First-principles data

monoclinic HfO2 (P21/c), C on O's site next to Sn on Hf's site, in its lowest form at each charge | hybrid DFT (HSE06) (remark: not checked against measurements) | relaxation volume (charge -2, Fermi level at the valence band top) 10.0 Å³ | relaxation volume (charge -2, Fermi level at the conduction band bottom) 9.9 Å³ | slope of the formation energy with tensile biaxial strain in the (001) plane (charge -2, Fermi level at the valence band top) -151 meV/% | slope of the formation energy with tensile strain under uniaxial stress along [100] (charge -2, Fermi level at the valence band top) -143 meV/%